Calculated properties

r²SCAN predicts that Mg3Sn2 (space group R-3c) has a net spin moment of 0.00 Bohr magnetons per atom.
r²SCAN gives Fe2GaTa (space group Fm-3m) a D_calc of 11.30 g cm⁻³, a decomposition energy (negative if stable) of 56 meV per atom, an energy of cohesion of 5.18 eV per atom and a density of states at the Fermi energy of 0.40 per eV per atom.
r²SCAN predicts that CdGe8S (space group R3m) has an average volume per atom of 23.4 Å³/atom.
r²SCAN predicts that Ti3B4N (space group R-3m) (spin-orbit: if heavy) has a 300 K resistivity of 8-nm-wide square nanowires from r2SCAN, corrected for spin-orbit interaction where applicable of 31.7 micro-ohm cm.
HSE predicts that Ge7O16Ti (space group Cmmm) has a bandgap calculated with spin–orbit coupling (SOC) of 3.32 eV and a decomposition energy (negative if stable) of 8 meV per atom.
r²SCAN predicts that TlCuCd2As2Se6 (space group I-42m) has an E_f of -0.41 eV per atom.
r²SCAN gives SrLaZnTl (space group P4/nmm) a D_calc of 6.75 g cm⁻³, a decomposition energy (negative if stable) of 43 meV per atom, an energy of cohesion of 2.72 eV per atom and a density of states at the Fermi energy of 0.40 per eV per atom.
r2SCAN+rVV10, without spin-orbit coupling, over all directions predicts that AgCl (space group Pm-3m) has an effective mass of electrons of 0.23 m₀. As measured, AgCl (Fm-3m) has an electron mass of 0.43 m_e (polaron).
r2SCAN+rVV10 predicts that Ge5Te6 (space group R-3m) has a D_calc of 6.31 g cm⁻³, a decomposition energy (negative if stable) of 24 meV per atom, an energy of cohesion of 3.25 eV per atom and a density of states at the Fermi energy of 0.50 per eV per atom.
revTPSS gives NbO5Pa (space group Pnma) an E_f of -3.08 eV per atom.
r2SCAN+rVV10 gives AsGaGe (space group P3m1) a shear elastic modulus of 50 GPa and an elastic modulus (E) of 122 GPa.
perturbation theory (r2SCAN) predicts that ordered In0.5Ga1.5O3 (space group R-3) (temperature: 300, bands: hse06, carriers: electrons, doping: 19) has an ion-clamped dielectric constant passed to AMSET of 4.2.
r2SCAN+rVV10 predicts that ScTe4 (space group P4/mcc) has a compression modulus of 30 GPa.
HSE gives Ag2ZnSiTe4 (space group I-42m) a theoretical energy gap of 0.93 eV.
Meep, on r2SCAN gives CMoN2Ta2 (space group P3m1) a wire-grid polarizer extinction ratio at 365 nm of 49.8 dB and a wire-grid transmission for the passed polarisation at 365 nm of 58 %.
HSE predicts that CuZnAuSiTe4 (space group I-4) has a theoretical energy gap of 0.72 eV.